Calculated properties

[HSE06 ΔSCF on r2SCAN+rVV10 geometries] non-crystalline InGaZnO₄ carrying 6.9 OH per nm² of surface, surface Zn atom (bonded to 4 O; 1.1 Å below the adsorbate-free surface's top heavy atom) beside intact adsorbed WF6, coverage 0.86 × 10¹⁴ cm⁻² (remark: its lab check passed, but had no case like this; one small patch, and a learned potential made the glass; the surface is metastable, as it has a lower form; its calibration, in a metal, may not carry over; a bond of the surface opens): Zn 2p3/2 binding energy (referenced to the vacuum level of the adsorbate-free surface, calibrated to one measured line) = 1027.09 eV
[PBEsol ΔSCF on r2SCAN+rVV10 geometries] hydroxylated wurtzite ZnO(0001), with 5.6 bridging OH per nm², surface Zn atom (bonded to 4 O; 1.2 Å below the adsorbate-free surface's top heavy atom; one of 3 alike) beside the adsorbed product of the step O-H* + GaMe3 → O-GaMe2* + CH4, coverage 0.92 per nm² (remark: its lab check passed, but had no case like this; the slab has an unscreened polarization field; the slab's own field lowers the top's lines by roughly 0.2 eV against the substrate's; its calibration, in a metal, may not carry over; the product may have lower forms): Zn 2p3/2 binding energy (referenced to the vacuum level of the adsorbate-free surface, calibrated to one measured line) = 1024.58 eV